O-site vacancy in the amorphous phase of InGaZnO4, site-averaged, O coordination: 1 In + 2 Ga + 1 Zn | DFT (r2SCAN) (remark: a learned potential made the glass; not checked against measurements) | relative energy with respect to the average oxygen site, charge +2 -0.11 eV
amorphous SiO2 film surface with an areal OH density of 4.1/nm², reaction OH* + aniline → NHPh* + H2O, 10 Pa gas pressure, 1.45 nm² cell | transition-state theory on HSE06-D3(BJ)//r2SCAN+rVV10 (remark: r2SCAN+rVV10 missed its lab check on sticking probabilities; one patch of a glass that a learned potential made; the slab has a lower form) | log10 of the net rate per site in s⁻¹ at 150 °C, ignoring competing reactions -9.7 | log10 of the net rate per site in s⁻¹ at 250 °C, ignoring competing reactions -8.0 | log10 of the net rate per site in s⁻¹ at 350 °C, ignoring competing reactions -6.9 | log10 of the net rate per site in s⁻¹ at 450 °C, ignoring competing reactions -6.1
NF3 adsorbed on fluorinated monoclinic HfO2(-111), with 18.3 F per nm², coverage 0.76 per nm², intact | ωB97M-V//r2SCAN+rVV10 (remark: not checked against measurements; the surface is metastable, as it has a lower form) | adsorption energy (negative if bound) -0.33 eV